Computed values

amorphous InGaZnO4 generated with a cooling rate of 270 K/ps, In atom (neighbours O at 2.03, 2.04, 2.07 and 2.31 Å; nearest metal In at 3.18 Å; 2.18 Å from the defect) at an O vacancy (charge +1; the missing O was bonded to 1 In, 1 Ga and 2 Zn; nearest metals Ga at 1.9 Å, In at 2.2 Å, Zn at 2.4 Å, Zn at 2.6 Å and Ga at 3.4 Å) by LAK on r2SCAN geometries (remark: a learned potential made the glass; this form is never the stable one in HSE06) → integrated s spin density within the atom's PAW sphere 0.010 electrons, p-orbital spin population in the atom's PAW sphere 0.010 electrons, l = 2 spin population in the atom's PAW augmentation sphere 0.005 electrons